DFT results

Calculations on the etch step (*O)2SiF2 + HCl(g) → (*O)SiClF2 + *OH (HCl breaking the Si-O back bond; once the site has reacted with 1 HF) on OH-terminated a-SiO2, 4.1 OH/nm² (at a site where one Si atom starts bonded to F at 1.57, F at 1.58, O at 1.59, O at 1.61 Å, 1.45 nm² cell) with r2SCAN+rVV10 (remark: one patch of a glass that a learned potential made; one site of one small amorphous model; the surface is metastable, as it has a lower form) yield a Si-Cl separation at the saddle point (bond formed in the reaction) of 2.57 Å, an O-H separation at the saddle point (bond formed in the reaction) of 1.11 Å, a r(Cl-H) at the TS, bond broken of 1.69 Å, a r(Si-O) at the TS, bond broken of 1.74 Å and a lower bound on the imaginary frequency of the first-order saddle point of 318 cm⁻¹. With r2SCAN+rVV10, we obtain for the etch step (*Si)2(*SiCl)Si• + BCl3(g) → (*Si)2(*SiCl)SiCl + BCl2(g) (the dangling bond taking Cl from BCl3) on Cl-terminated Si(100)-(2×1), one Cl per dimer atom (1.18 nm² cell) a Si-Cl separation at the saddle point (bond formed in the reaction) of 2.15 Å, a r(Cl-B) at the TS, bond broken of 2.34 Å and a lower bound on the imaginary frequency of the first-order saddle point of 208 cm⁻¹.